Calculated properties

rev-vdW-DF2//r2SCAN+rVV10 gives AlN(10-10), initially unterminated, after 1.1 N/nm² were exchanged for 3 F each (0.93 nm² cell) a shift of the vacuum level from the unmodified surface (against the potential deep in the slab) of 1.16 eV.
rev-vdW-DF2 gives the reaction Mo(C6H6)2* → Mo(C6H6)* + C6H6* on Mo(110) precovered with 4.6 NH per nm² (1.75 nm² cell) (remark: this method missed its lab check on clean surfaces' barriers; the saddle is mainly another motion than the bond's breaking) an activation barrier from the adsorbed reactant of 1.17 eV.
r2SCAN-D4//PBE0-D3(BJ) gives the gas-phase reaction ScH3 + NH3 → ScH2(NH2) + H2 (remark: not checked against measurements; the reactants first form a complex; the barrier from the reactants' complex may be much higher) an activation enthalpy at 298 K (one step, from separated reactants) of -98.7 kJ/mol.
PBE0-D3(BJ) gives the gas-phase reaction SnCpCl3 → SnCpCl2 + Cl a Sn-Cl distance to the leaving ligand in the reactant of 2.317 Å, a total Wiberg-Mayer bond order to the leaving ligand of 0.82, a relaxed force constant of the bond that breaks of 224 N/m, a Bader charge on the leaving ligand in the reactant of -0.56 e and an electronic dissociation energy to unrelaxed fragments of 366 kJ/mol.
DFT (r2SCAN) predicts that Ir_{i} in 4H-SiC (net spin 1 μB at charge +2 and 0 μB at charge +1, in a metastable form at charge +1) (remark: one charge is never the lowest (negative U); a lower electronic state was found; such values missed their lab check) has a relaxation energy (charge +2, from the geometry of charge +1) of 0.68 eV, a Huang Rhys factor (charge +2, from the geometry of charge +1) of 30, an effective phonon energy (charge +2, along the +2/+1 configuration coordinate) of 20 meV, a relaxation energy (charge +1, from the geometry of charge +2) of 0.61 eV, a Huang Rhys factor (charge +1, from the geometry of charge +2) of 23 and an effective phonon energy (charge +1, along the +2/+1 configuration coordinate) of 23 meV.
RPBE//r2SCAN+rVV10 gives the reaction Sn* + F* + H2(g) → SnH* + HF(g) at a top Sn atom (originally bonded to 5 O and 1 F) on fluorinated rutile SnO2(110) surface with F coverage of 9.3 nm⁻² (1.29 nm² cell) (remark: not checked against measurements; a state may be metastable; sensitive to the slab's thickness) a reaction energy of the ligand's uptake of 0.26 eV.
DFT (r2SCAN) predicts that an In atom (bonded to 6 O; to 5 O without the defect; 2.59 Å from the defect) at an O vacancy (charge +2; the missing O was bonded to 2 In and 2 Zn; nearest metals Zn at 2.3 Å, In at 2.4 Å, Zn at 2.5 Å, In at 2.6 Å and Zn at 3.0 Å) in amorphous oxide with a metal composition of In:Ga:Zn = 5:1:6 (remark: not checked against measurements; a learned potential made the glass; without the cell's charged background, about 0.2 eV higher per unit of positive charge; with the core hole its sign may differ) has an initial-state In 1s binding-energy shift (relative to its element's mean in the defect-free film) of 0.58 eV and an initial-state In 1s binding-energy shift (relative to the same atom without the defect) of 0.39 eV.
DFT-PBEsol predicts that the (314) twin boundary in WSi2 with the C11b structure (remark: not checked against measurements) has a grain boundary energy of 2.056 J/m².
harmonic transition-state theory on optB88-vdW//rev-vdW-DF2 gives the reaction SiClI3* → SiClI2* + I* on Co/Si-terminated CoSi(100) (remark: the same calculation in rev-vdW-DF2 missed its lab check on barriers; an adsorbate has partly split) a log10 of the forward rate constant in s⁻¹ (200 °C) of 11.9, a log10 of the forward rate constant in s⁻¹ (300 °C) of 12.0 and a log10 of the forward rate constant in s⁻¹ (400 °C) of 12.0.
transition-state theory on rev-vdW-DF2//r2SCAN+rVV10 gives HfCl4 adsorbed on a full inhibitor layer of (dimethylamino)trimethylsilane (bound by SiMe3(NMe2) + H* → SiC3H9* + C2H7N; 2.5 per nm²), less one molecule per cell, on model ruthenium native oxide, disordered RuO2 on Ru(0001), OH density 3.8 per nm² (1.57 nm² cell, gas at 10 Pa) (remark: not checked against measurements; its electronic state is in doubt; one patch of a glass that a learned potential made; with estimated vibrations) a log10 of the equilibrium fractional coverage by the intact molecule, ignoring reactions (250 °C) of 0.0.
transition-state theory on optB88-vdW//r2SCAN+rVV10 predicts that the reaction [S]* + Si2Cl6 → Cl* + [S]Si(SiCl3)Cl2* at a full inhibitor layer of butanethiol (bound by BuSH → C4H9* + S* + ½ H2; 2.7 per nm²) on clean tungsten (110) surface (1.48 nm² cell, gas at 10 Pa) (remark: not checked against measurements; an unconfirmed saddle; with estimated vibrations) has a log10 of the rate constant of the reaction from the adsorbed state in s⁻¹ (400 °C) of 6.1.
rev-vdW-DF2 gives Ta in place of one Sc atom 0.2 Å below the Al/Sc-terminated Al3Sc(111) surface (remark: this method missed its lab check on pure metals) a substitution energy (Ta taken from solid Ta, Sc returned to solid Sc) of 0.63 eV and a segregation energy (from the like site 4.9 Å deep, negative if this site is favored) of -0.35 eV.
r2SCAN-D4//ωB97X-D3(BJ) predicts that gaseous P2H4 (name: diphosphane) (remark: this method's mean absolute error is over its lab check's limit) has a vertical ionization energy of 9.54 eV.
optB88-vdW//rev-vdW-DF2 gives the TiSi(001) surface (space group Pnma, no. 62) (outer planes as cut: Ti/Si/Si/Ti at depths of 0.0/0.1/1.1/1.2 Å, axes: 6.5 × 3.6 × 5.0 Å) (remark: not checked against measurements) a surface energy of 2.0 J/m².
r2SCAN+rVV10 predicts that the band of the rock of SbH2 bonded to Ge (one mode per cell) at the reacting site after the step SbH3(g) → SbH2* + H* (at the two atoms of one dimer (bare Ge and bare Ge)) on otherwise H-terminated Si(001)-2×1 (2.4 nm² cell) (remark: the product may have lower forms) has a harmonic wavenumber of 517 cm-1 and a harmonic wavenumber with D in place of H of 370 cm-1.
scalar-relativistic PBE0 gives a neutral Na atom interacting with a neutral S atom in vacuum (lowest electronic state found, classical scattering by the repulsive part of the potential, by centre-of-mass energy) (remark: not checked against measurements) a momentum-transfer cross section (at 100 eV) of 2.45 Å², a momentum-transfer cross section (at 300 eV) of 1.36 Å², a momentum-transfer cross section (at 1000 eV) of 0.621 Å² and a momentum-transfer cross section (at 3000 eV) of 0.245 Å².